Computed values

r2SCAN gives the (110) HfMn2Nb surface (P4/mmm) (film 4.3 angstroms in thickness) (remark: doubtful) a WF of 4.3 eV.
BEEF-vdW gives the (010) Co2Ga5La surface (Immm) (film 6.8 angstroms in thickness) a WF of 4.2 eV.
HSE06 gives the (11-20) LaNbSi3 surface (P63/mmc) (film 6.2 angstroms in thickness) a WF of 4.5 eV.
HSE06 predicts that the (10-10) surface of TiV2 (P63/mmc) (8.7 Å film) has a WF of 4.0 eV.
PBEsol gives the (100) AuSrZn3 surface (I4mm) (film 6.4 angstroms in thickness) a WF of 3.4 eV.
WC gives the (110) Au4Nb surface (I4/m) (film 13.5 angstroms in thickness) a WF of 5.1 eV.
PBEsol gives the (100) Au2CaIn2 surface (I4/mmm) (film 4.3 angstroms in thickness) a WF of 4.0 eV.
HSE06 gives a (10-10) film of AuMg3Pd2Y3 (≈13-Å-thick layer, indices in the ordered crystal's lattice basis) a WF of 3.2 eV.
r2SCAN predicts that the (010) AuPd8Sn2 surface (Immm) (film 10.8 angstroms in thickness) has a WF of 4.8 eV.
HSE06 predicts that the (11-20) Mo2NiRu3 surface (P3m1) (film 4.1 angstroms in thickness) has a WF of 4.1 eV.
PBEsol gives the (110) Ag4AlZn5 surface (P4/mmm) (film 7.9 angstroms in thickness) a WF of 4.4 eV.
In the lab, Ni2Si (Pnma) shows a work function of 4.94 eV. r2SCAN gives the (100) Ni2Si surface (P4/nmm) (film 11.9 angstroms in thickness) a WF of 4.7 eV.